Calculated properties

crystal & case & method & remark & intrinsic-atomic-orbital (IAO) charge of C (ground state) [e] \\
\hline
4H-SiC(1-100) with an overlayer of SiO$_2$ & C atom (bonded to 4 Si at 1.82 to 2.00 Å; 2.0 Å from the defect's centre; 0.3 Å into the 4H-SiC from the interface) at a Si dangling bond (backed by three C) (charge -1; at the interface) in a stack & hybrid DFT (HSE06) & one small model of the interface & -1.10 \\